DFT results

crystal	space group	functional	computed bandgap [eV]	experiment
RbK3Zn2Pb2	Pm	DFT-r2SCAN	0.4	-
RhIr3Si2	Pmc2_1, orthorhombic	DFT-HSE06	0.0	-
SrZn3(CO3)4	R32, rhombohedral	DFT-HSE06	6.0	-
BaYAgTe3	C2/m	r2SCAN+rVV10	0.8	-
IrPtZn2	P4/mmm, tetragonal	DFT-r2SCAN	0.0	-
LaCuS2	Pnma, orthorhombic	DFT-HSE06	2.6	-
CdSiAsP	I2_12_12_1, orthorhombic	DFT-HSE06	1.9	-
NaPbMgCl6	P-31c, trigonal	DFT-HSE06	0.7	-
AcFePoO6	P-31c, trigonal	r2SCAN+U	1.6	-
Ba4Ag	P4/nbm, tetragonal	DFT-r2SCAN	0.0	-
low cristobalite (SiO2)	-	DFT-HSE06	7.5	SiO2 (phase not stated): band gap 8.8 eV (approximate value)
Co2Ga9	P21/c	DFT-r2SCAN	0.0	-
CaAu2BiSb	P2_1/m, monoclinic	DFT-HSE06	0.0	-
Li7USe6	R3, rhombohedral	DFT-HSE06	2.3	-
C26H22CuN8O12	P-1, triclinic	DFT-HSE06	4.1	-
NaTl2TiCl6	P-1, triclinic	DFT-HSE06	2.6	-
Ag2HgO4	I41/a	DFT-r2SCAN	0.9	-
Pd14InAl	P4/mmm, tetragonal	DFT-r2SCAN	0.0	-
Zn2As2O7	C2/c, monoclinic	DFT-r2SCAN	2.8	-
Ag2ZnSnTeS3	Cm, monoclinic	DFT-HSE06	0.9	-
Ca3Mn2WO9	P21/c	r2SCAN+U	0.1	-
NiFe2Se4	C2/m, monoclinic	DFT-HSE06	0.0	-
K2Cu2Br5	Ima2, orthorhombic	r2SCAN+rVV10	0.0	-
NiAl2O4	Cm, monoclinic	DFT-HSE06	4.2	NiAl2O4 (spinel, Fd-3m): optical gap 3.34 eV (ceramic, 298 K, UV-Vis absorption)